Crystal, Symmetry, Case, Functional, Remark, Result
aluminium, Fm3̄m, "cleavage fracture on (110) planes, cut between atomic planes 1.41 Å apart", r²SCAN, -, traction at a rigid opening displacement of 1.4 Å 8.04 GPa; traction at a rigid opening displacement of 1.9 Å 5.18 GPa; traction at a rigid opening displacement of 2.6 Å 2.66 GPa; traction at a rigid opening displacement of 3.6 Å 0.90 GPa
amorphous InGaZnO4 of low density (5.53 g/cm³), -, "In atom (bonded to 5 O; 3.62 Å from the defect) at interstitial H (charge +1; as a hydroxyl; nearest metals Zn at 2.4 Å, Zn at 2.4 Å, Zn at 2.4 Å, Ga at 2.4 Å and In at 2.7 Å)", LAK on r²SCAN geometries, "such values missed their lab check, which had only other elements; a learned potential made the glass", ¹¹⁵In nuclear quadrupole coupling constant (C_Q) 216 MHz
Rh2Si, Pnma, "(011) surface, outer planes as cut: Si2/Si2/Rh2/Rh2 at depths of 0.0/1.0/1.1/2.1 Å, axes: 5.5 × 3.9 × 7.4 Å", rev-vdW-DF2, not checked against measurements, surface energy γ (at mid-range chemical potentials) 2.4 J/m²; surface energy γ (Si-poor limit) 2.7 J/m²; surface energy γ (Si-rich limit) 2.0 J/m²
titanium rhenium boride Ti₂ReB₂, P4/mbm, r2SCAN structure, HSE06 + Boltzmann transport with a constant mean free path, not checked against measurements, "transverse Lorentz-force magnetoresistance Δρ/ρ (mean over three axes, B × MFP = 100 T nm) 1.3 %; transverse Lorentz-force magnetoresistance Δρ/ρ (mean over three axes, B × MFP = 1000 T nm) 38 %; longitudinal orbital magnetoresistance Δρ/ρ at Bℓ = 100 T nm, averaged over three axes 0.54 %; longitudinal orbital magnetoresistance Δρ/ρ at Bℓ = 1000 T nm, averaged over three axes 5.7 %"